DFT results

- pristine W(110), reaction MoO2(acac)2 → C10H13MoO6* + H* (by C-H scission; MoO2(acac)2 = bis(acetylacetonato)dioxomolybdenum) at a full inhibitor layer of aniline (bound by aniline → C6H6N* + ½ H2; 2.7 per nm²), less one molecule per cell,, 1.48 nm² periodic slab model: r2SCAN+rVV10 net Bader charge of the reacting W atom at the TS 0.23 e, net Bader charge of the reacting C atom at the TS -0.22 e, net Bader charge of the reacting H atom at the TS -0.09 e